Calculated properties

We ran hybrid DFT (HSE06) on Al4Si4C7 (R-3m) and found that its volume per atom is 10.8 Å³ per atom.

When CuSi2O5 (Pnma, No. 62) (temperature: 300) is calculated with Boltzmann equation in the hybrid HSE06 (remark: without scattering by spins), the orientationally averaged κ_ph at T = 300 K from the BTE with HSE06 force constants is 3.39 W/m·K, the phonon thermal conductivity κ_ph in the direction where it is lowest, from the Boltzmann equation with HSE06 at 300 K is 1.12 W/m·K and the ratio of largest to smallest principal lattice thermal conductivity at 300 K from the phonon Boltzmann equation at the HSE06 level is 5.65.

When SrLiS (P4/nmm, No. 129) is calculated with DFT (r2SCAN), the magnetic moment per atom is 0.00 μB per atom.

We ran hybrid DFT (HSE06) on Zn2CdTeIBr3 (C222_1, No. 20) and found that its theoretical band gap E_g is 2.72 eV.

We ran anisotropic Eliashberg theory in r²SCAN on ReMo4Si3 (I4/mcm, No. 140) and found that its T_c (anisotropic Eliashberg, r2SCAN) is 7.6 K.

We ran hybrid DFT (HSE06) on MoW7Te16 (P-6m2, No. 187) and found that its volume per atom is 27.1 Å³ per atom.

When the (102) surface of PF3 (Pnma) is calculated with r²SCAN+rVV10 (remark: perhaps lowered by a distortion), the surface energy is 0.08 J/m^2.

When BiSb (R-3m, No. 166) is calculated with r²SCAN+rVV10, the bulk modulus B_0 is 37 GPa.

When NbZrPbTlO6 (R3m, No. 160) is calculated with DFT (r2SCAN), the ΔE_f is -2.50 eV per atom.

We ran G₀W₀@r²SCAN on NiMgH3 (Pm-3m, No. 221) (start: r²SCAN) and found that its G0W0 quasiparticle lifetime of electrons 2 eV above the Fermi level is 13.2 fs, its single-shot GW inelastic MFP of excited electrons at 2 eV is 9.0 nm, its τ_h at 2 eV (G₀W₀) is 5.0 fs, its hole λ_inel (2 eV, G₀W₀) is 2.1 nm and its single-shot GW inelastic MFP of excited electrons at 5 eV is 2.6 nm.

When InSc3O6 (10-14) (R3, No. 146) is calculated with DFT (r2SCAN), the surface energy is 1.61 J/m^2.

When BaGeAs2 (I-42d, No. 122) is calculated with DFT (r2SCAN), the magnetic moment per atom is 0.00 μB per atom.

When Cu9Cd3SnSb3S13 (R3c) is calculated with DFT (r2SCAN), the highest principal lattice thermal conductivity (LTC) at 300 K from an r2SCAN phonon BTE calculation is 0.84 W/m·K.

When YBiTe3 (R-3m) is calculated with hybrid DFT (HSE06), the theoretical band gap E_g is 1.03 eV.

We ran DFT (r2SCAN) on HfNb (Imma) and found that its D_calc is 11.22 g/cc, its energy relative to competing phases is 50 meV/atom, its cohesive energy (E_coh) is 6.35 eV per atom and its electronic DOS g(E_F) is 1.36 per eV per atom.

We ran Boltzmann equation in r²SCAN+U on MoBO3 (R-3c, No. 167) (temperature: 300, grain: 20) and found that its average phonon linewidth-to-frequency ratio at 300 K from the Boltzmann transport equation with r2SCAN+U is 0.58 % and its relative contribution of phonon coherences to the lattice thermal conductivity at 300 K (BTE, r2SCAN+U) is 0.81 %.

We ran DFT (r2SCAN) on Sn8Pd8Mg7Tm (F-43m, No. 216) and found that its optical transmission window width above the lowest-energy plasmon is 0.00 eV, its width of the photon-energy interval showing hyperbolic behaviour is 0.00 eV, its CIE 1976 a,b chroma is 58, its L* value is 88, its a* value is -5 and its colour coordinate b* is 58.

We ran r²SCAN+rVV10 on 3R-WS2 (R3m) and found that its magnetic moment per atom is 0.00 μB per atom.

When the (110) surface of PtAlSi (F-43m) is calculated with DFT (r2SCAN), the work function φ is 4.80 eV.

When NaBaCdBi (F-43m) is calculated with r²SCAN+rVV10, the ΔE_f is -0.58 eV per atom.

We ran DFT (r2SCAN) on Bi2Mn3Sb (P6_3/mmc, No. 194) and found that its ΔE_f is -0.10 eV per atom.

When InScS2 (R-3m, No. 166) is calculated with r²SCAN+rVV10, the minimum directional electron effective mass is 0.87 m_0, the maximum directional electron effective mass is 0.88 m_0, the splitting between the lowest and next conduction bands at the conduction band minimum is 0.36 eV, the minimum interband spacing to the next-higher band over near-edge electron states is 0.27 eV, the splitting between the spin-up and spin-down conduction band minima is 0.00 eV and the lowest hole effective mass in any crystal direction is 0.14 m_0.

When AlCo2Pr2 (C2/c, No. 15) (double counting: fixed, bands: r2scan, kelvin: 600, wavelength: 5000) is calculated with r²SCAN+DMFT at 600 K with a fixed double counting, paramagnetic, from the conductivity under 0.5 eV, the DMFT plasma frequency from the optical conductivity below 0.5 eV is 3.87 eV.

Experiment gives CuLa2O4 (Cmce) a density of 7.03 g/cm³ (single crystal, annealed in N2). When T′-CuLa2O4 is calculated with r²SCAN+U, the D_calc is 6.67 g/cc and the energy relative to competing phases is -20 meV/atom.